Computed values

According to r2SCAN+rVV10, a free-standing θ-Al<sub>2</sub>O<sub>3</sub>(001) slab (C2/m) with 6 cation layers (11.8 × 2.9 × 5.6 Å cell setting, bare surfaces, lateral lattice parameters relaxed, areas from the unrelaxed slab) (remark: not checked against measurements; the film left that phase as it relaxed, and what it became depends on the search) has a slab energy in excess of the bulk crystal divided by the total area of both surfaces of 2.143 J/m2, an energy relative to the bulk α (corundum, R-3c) phase of 457.9 meV per cation and a size of the vacuum-level shift from one face to the other of 0.01 eV.
According to r2SCAN with semicore states, an O atom (bonded to 2 In, 1 Ga and 1 Zn at 1.86 to 2.41 Å) in amorphous InGaZnO<sub>4</sub> with a low mass density of 5.24 g cm⁻³ (defect-free, melt-quenched sample 7) (remark: such values missed their lab check; a learned potential made the glass) has a ¹⁷O QCC (C_Q) of 3.04 MHz.
According to LC-ωPBE-D3(BJ)/SMD//B3LYP-D4 with no outer waters, the conversion of [Hf(OH)<sub>6</sub>]²⁻ and C<sub>2</sub>H<sub>4</sub>O<sub>2</sub> to [Hf(C<sub>2</sub>H<sub>3</sub>O<sub>2</sub>)(OH)<sub>5</sub>]²⁻ and H<sub>2</sub>O in the aqueous phase (ligand, in any protonation state: acetate) (remark: not checked against measurements, and ωB97M-V/SMD's mean absolute error on binding constants is 8.1 log units) has a logarithmic equilibrium constant log K at 25 °C of 5.4.
According to r2SCAN+rVV10, the reaction Br(g) → Br(surface) on initially bare Mo(110), after adsorbing 14.3 Br per nm² (0.84 nm² cell) (remark: this method missed its lab check; a rebuilt layer, which a real surface needn't reach) has a mean energy change of the reaction on going from zero to this coverage of -3.01 eV.
According to DFT (r2SCAN), S_Al substitutional defect at the coincidence-site interface of Al<sub>3</sub>Sc(111) and TiN(111), the latter Ti-terminated (one impurity atom per 0.87 nm², near-coincidence match of 1:4 surface cells, in-plane rotation 0°, misfit accommodated by straining TiN -3.4% and -3.4%) (remark: not checked against measurements; an idealized interface, with no sites tried inside the TiN; the conductor would break within itself first) has a surface segregation energy from a substitutional site in bulk Al<sub>3</sub>Sc to the TiN fracture surface (negative if favorable) of -3.11 eV.
At the hybrid DFT (HSE06) level, the B–vacancy complex (B<sub>Si</sub>–V<sub>C</sub>) in 4H-SiC (4H polytype, charge 0, spin 1/2, on the hexagonal site of C and the quasi-cubic site of Si, about Cs symmetry, nucleus: Si with 4 C at 1.88 Å, 3.04 Å from the atom with the most spin) (remark: the isotropic part lacks core polarization) shows an eigenvalue of A(²⁹Si) closest to zero of -21.6 MHz, a ²⁹Si principal hyperfine coupling constant (intermediate in magnitude) of -22.3 MHz and a largest-magnitude principal value of the ²⁹Si hyperfine tensor of -28.4 MHz.
At the PBEsol (partly with r2SCAN force constants) + T-matrix and Boltzmann transport level, Ge on the Sb site in zinc-blende GaSb [F-43m, #216] (-1 charge state, 1 × 10²⁰ defects per cm³, excluding phonon scattering by free carriers) (remark: the same calculation in r2SCAN missed its lab check on dopants that give free carriers; the defect's scattering is probably a little low; the host's gap nearly or wholly closes in this functional) shows a mode-averaged phonon-defect scattering rate at 0.5 THz with only the interatomic force constants (IFCs) perturbed of 0.0020 ns⁻¹, a mode-averaged phonon-defect scattering rate at 1 THz with only the interatomic force constants (IFCs) perturbed of 0.15 ns⁻¹, a mode-averaged phonon-defect scattering rate at 1.5 THz with only the interatomic force constants (IFCs) perturbed of 4.9 ns⁻¹, a mode-averaged phonon-defect scattering rate at 2 THz with only the interatomic force constants (IFCs) perturbed of 2.4 ns⁻¹ and a mode-averaged phonon-defect scattering rate at 3 THz with only the interatomic force constants (IFCs) perturbed of 0.51 ns⁻¹.
At the HSE06 ΔSCF on r2SCAN geometries level, an O atom (neighbours Ga at 1.85 Å (which has 4 O), Ga at 1.88 Å (4 O), In at 2.12 Å (5 O); 2.57 Å from the defect) at an O vacancy (charge 0; the missing O was bonded to 1 In, 1 Ga and 1 Zn; nearest metals Zn at 1.5 Å, Ga at 1.6 Å, In at 2.5 Å, Ga at 3.1 Å and Ga at 3.1 Å) in a-In–Ga–Zn–O with cation ratio In:Ga:Zn = 1:3:2 (remark: not checked against measurements; a learned potential made the glass) shows an O 1s core-level shift (CLS) from the mean O binding energy in the pristine film of 0.65 eV.